ZrTaAlC (P6_3mc) by r2SCAN -> formation energy -0.71 eV per atom
GdMnSi (P4/nmm), neutral V_Gd center, 24-atom supercell, elemental reference states by PBEsol -> formation energy 3.47 eV
CrZn4 (I4/m), (110) surface, 8.4 Å film by HSE12s -> density of states within about 0.2 eV of the Fermi level 0.302 states/eV per atom, largest spin moment on one atom 3.955 μB
Ba2SrPd4Bi3 (C222), Sn_Bi center (5-fold site), 1 out of 9 by PBEsol -> substitution energy -0.34 eV
ordered LaAu2Ga1.5Al0.5 (C222), Zn_Au center (site 2 of 3), 1 out of 12 by r2SCAN -> density of states within about 0.4 eV of the Fermi level 0.457 states/eV per atom
HfIn7Bi8 (C2), widely separated impurity pair by PBEsol -> density of states within about 0.4 eV of the Fermi level 0.491 states/eV per atom
Y2PdGa (110) (P4/mmm), 12.4 Å thick by r2SCAN -> calculated band gap 0.00 eV
ordered IrI0.5Br2.5 (P1) by r2SCAN+rVV10 -> mean distance from Br to its 2 nearest neighbours 2.503 Å
NbVMo6 (P4/mmm), Ti_Nb center, 1 out of 4 by HSE06 -> density of states within about 0.4 eV of the Fermi level 0.436 states/eV per atom
Ta8Ir (I4/mmm), neutral V_Ta center (8-fold site), tantalum-rich, 27 atoms/cell by r2SCAN+SOC -> formation energy 3.05 eV
BaMoSbO6 (P312) by PBEsol (remark: without LO-TO splitting) -> highest zone-center phonon frequency 681 cm⁻¹
YIr3B2 (P6/mmm), N_B center, 1 out of 12 by PBEsol -> density of states within about 0.4 eV of the Fermi level 0.335 states/eV per atom
Ti2MoWAg6Al6 (Fmmm) by HSE06 -> calculated band gap 0.00 eV
PdAu3Al (C2/m), neutral Pd-on-Au antisite (next to 1 Al, 7 Au and 4 Pd), 30-atom cell by PBEsol -> density of states within about 0.4 eV of the Fermi level 0.322 states/eV per atom
AuCu4In (F-43m), Pb_In center, 1 out of 4 by LDA -> density of states within about 0.4 eV of the Fermi level 0.344 states/eV per atom
MgCdZn4S6 (R3m), neutral Zn_Cd center, 48-atom supercell, elemental reference states by r2SCAN+D3(BJ) -> formation energy -0.52 eV
Ti2GaC (R3m), Si substituting for C, 1 in 7 by HSE06 -> density of states within about 0.4 eV of the Fermi level 0.256 states/eV per atom
ordered Ba0.5Sr0.25Ca0.25Te (P2/m) by optPBE-vdW (remark: doubtful: it includes the strain energy of another functional's geometry) -> formation energy -1.82 eV per atom
full-Heusler LiRhGa2, neutral Li_Rh center, 64-atom supercell, elemental reference states by r2SCAN+rVV10+SOC (remark: doubtful) -> formation energy 1.43 eV
Ti2MoCu (Fm-3m) by HSE06 (remark: doubtful: it includes the strain energy of another functional's geometry) -> formation energy -0.06 eV per atom
ZrSb (Cmcm) by PET-OMat-S (machine-learned potential) -> formation energy -0.69 eV per atom
Ba3LaS4 (010) (P2/c), 8.7 Å thick by HSE06 -> calculated band gap 0.00 eV
Rb2PdBr4Cl2 (I4/mmm) by HSE06 -> calculated smallest direct gap 1.770 eV
PoSbBr (P3m1), Ta_Po center, 1 out of 9 by TASK -> net spin moment of the cell 0.990 μB, largest spin moment on one atom 0.766 μB
Cd2HgS3 (Imm2) by HSE06 -> median energy of the optical transitions 6.062 eV
AgAl (P3m1), Zn_Al center (site 1 of 3), Zn doping level: 3.7% by r2SCAN -> density of states within about 0.4 eV of the Fermi level 0.278 states/eV per atom
Fe3Ge2 (R-3m) by r2SCAN -> density of states within about 0.2 eV of the Fermi level 0.451 states/eV per atom, spin polarisation near the Fermi level -10.91 %, largest spin moment on one atom 2.441 μB
ZrCu2Zn (110) (Fm-3m), 4.3 Å thick by PET-MAD-S 1.6 (machine-learned potential) -> surface energy 1.67 J/m²
In2GaP2As (100) (I-4m2), 6.1 Å thick by r2SCAN -> calculated band gap 0.51 eV
CdI2-type TiTe2, Nb_Ti center, 1 out of 9 by PET-OMat-S (machine-learned potential) (remark: doubtful: it includes the strain energy of another functional's geometry) -> substitution energy 0.87 eV
Sc3Pd2Al3Si (10-10) (P-62m), 6.1 Å thick by WC -> work function 3.12 eV
ordered In0.75Ga0.25Bi (P-43m), Zn_Ga center, 1 out of 4 by r2SCAN+SOC -> density of states within about 0.4 eV of the Fermi level 0.383 states/eV per atom